Benchmark for W3Fe3N (Fd-3m)

### Net moment
| source | value | notes |
|---|---|---|
| r2SCAN meta-GGA | 1.149 μB/atom | calculated |
| lab | 0.326 μB | saturation moment per atom, eta-6 carbide type, polycrystal, 5 K, SQUID magnetometry |